First-principles data

## Ni6RhGa (C2/m, #12)
r²SCAN results
nickel 3d occupation number per atom: 8.8
nickel 3d band centre (filled states only, Fermi level at zero): -2.14 eV
rhodium 4d occupation number per atom: 8.3
rhodium 4d band centre (filled states only, Fermi level at zero): -3.21 eV
gallium 4s occupation number per atom: 1.3
gallium 4s band centre (filled states only, Fermi level at zero): -7.85 eV

## CsVF5 (C2/c)
r²SCAN+U results
total magnetic moment per atom: 0.14 Bohr magnetons per atom

## TmAu3Al7 (R-3c, #167)
r²SCAN results
ħω_p: 3.53 eV
r.m.s. Fermi speed: 6.88 ×10⁵ m/s
ρ0λ product: 28.7 ×10⁻¹⁶ Ω m²
plasma frequency along the direction where it is lowest: 2.14 eV
plasma frequency along the direction where it is highest: 4.05 eV
figure of merit ρλ along the optimal transport axis: 22.5 ×10⁻¹⁶ Ω m²

## LiIn5I6 (C2/m, #12)
r²SCAN+rVV10 results
calculated min. direct gap: 1.37 eV
calculated SOC-corrected band gap: 1.27 eV

## Sc8CoZn3 (P63mc, #186)
r²SCAN results
abs(CQ) for Zn: 6.24 MHz
highest NQR transition frequency for Zn: 1.85 MHz

## Ba2Pd2In3 (C2/m, #12)
r²SCAN results
C46: 1.4 GPa

## KSO2Br (Pmmn, #59)
r²SCAN+rVV10 results
Vzz(K): 1.10 ×10²¹ V/m²
ηQ(K): 0.33
abs(CQ) for K: 1.60 MHz
highest NQR transition frequency for K: 0.816 MHz
Vzz(S): -17.4 ×10²¹ V/m²
ηQ(S): 0.53

## Na4NiF6 (R-3c, #167)
r²SCAN+U results
in-plane electron effective mass m*ab: 26 m0
electron effective mass me* along the c direction: 18 m0

## BiSc4TeSe2 (P2/m, #10)
r²SCAN results
color coordinate L*: 65
CIELAB a*: 2
b* (CIELAB color): -2
CIE 1976 a,b chroma: 3

## La(CN2)Br (P21/m, #11)
r²SCAN results
cell volume per atom: 17.0 Å³ per atom

## Sr2MgAs2 (Cmc21, #36)
r²SCAN+rVV10 results
conduction-band effective mass: 0.38 m0

## C2H7CmO8S (P-1)
r²SCAN+rVV10 results
average Bader volume of Cm: 16.2 Å3
Bader volume averaged over H sites: 3.2 Å3
Bader volume averaged over C sites: 7.5 Å3
Bader volume averaged over O sites: 14.9 Å3
Bader volume averaged over S sites: 3.4 Å3

## La2Te4SO14 (P-1, #2)
r²SCAN results
K0: 42 GPa

## PdPuS2 (P21/c, #14)
r²SCAN results
largest local spin moment inside an integration sphere: 4.50 Bohr magnetons
energy difference E_non-AM − EAM between the most stable non-altermagnetic and altermagnetic orders: -28 meV per magnetic atom

## KSH (P21/m)
r²SCAN results
abs(CQ) for H: 0.158 MHz
highest NQR transition frequency for H: 0.118 MHz
Vzz(S): 19.5 ×10²¹ V/m²
ηQ(S): 0.00
abs(CQ) for S: 32.7 MHz
highest NQR transition frequency for S: 16.3 MHz

## WMoPt3 (C2/m, #12)
r²SCAN results
bare Drude plasma energy: 3.78 eV
lowest principal unscreened plasma frequency: 3.03 eV
lowest plasmon excitation energy: 13.24 eV
plasmonic figure of merit −ε′/ε″ at 633 nm: 0.11
solar absorptance αs (opaque): 34 %
luminous transmittance T_lum for a 10 nm thin film: 13 %